Simulation summary

[DFT-PBEsol] P2WO8, sheet: ionization potential = 9.62 eV
[DFT (r2SCAN)] TaRuPd2 [P4/mmm]: density of states within about 0.4 eV of the Fermi level = 0.631 states/eV per atom
[TASK] argutite (germanium(IV) oxide), substitutional Ta impurity at the Ge site, 1 out of 8 (remark: doubtful: differences from other cells or methods may come from unequal k-meshes, smearings or other settings): largest spin moment on one atom = 0.747 μB
[hybrid DFT (HSE06)] Fe2CoNi3 [Cmmm], (100) surface, 3.5 Å film: magnetic moment = 1.85 μB/atom
[DFT-PBEsol] Ra2MgMoO6 [Fm-3m], neutral Ra vacancy, 30-atom cell, from the pure elements: formation energy = 8.76 eV
[PET-OMAD-S (machine-learned potential)] MgHf₂Zr [P4mm]: shear modulus (Hill average) = 35.81 GPa, Young's modulus (Hill average) = 92.89 GPa, elastic constant C11 = 145.5 GPa, elastic constant C12 = 27.94 GPa, elastic constant C13 = 60.24 GPa, elastic constant C33 = 99.65 GPa
[rev-vdW-DF2] SnSi6C2Ge5 [P1], P substituting for Ge (site 1 of 5), 1 in 10: density of states within about 0.4 eV of the Fermi level = 0.147 states/eV per atom
[DFT-PBEsol] Ca₂Pt₃PdZn₄ [P4̄m2], substitutional Au impurity at the Zn site (site 2 of 3), 1 out of 16: substitution energy = 0.54 eV
[DFT (LDA)] Hf₂SSe₃ [P2₁/m], 2D sheet, 1 ML: hole mass (harmonic mean over directions) = 0.174 m_e
[DFT (r2SCAN)] BaS₂O [Aea2]: formation energy = -1.23 eV/atom
[hybrid DFT (HSE06)] NiAuSn₄ [P4/mmm], neutral antisite Sn on the Au sublattice, 24-atom host supercell: density of states within about 0.4 eV of the Fermi level = 0.399 states/eV per atom
[DFT (LDA)] CdI2 [R-3m], sheet, 2 layers: hole mass (harmonic mean over directions) = 0.591 m_e